Calculated properties

hexagonal BN, vacancy–Be defect pair (VB–BeB), at the measured lattice, charge -1, spin 1/2, about C1 symmetry, nucleus: B with 3 N at 1.39 to 1.45 Å, 1.39 Å from the atom with the most spin; r2SCAN on HSE06 geometries; nuclear quadrupole coupling constant of ¹¹B: 3.64 MHz; atomic spin population (Voronoi partitioning): 0.001 electrons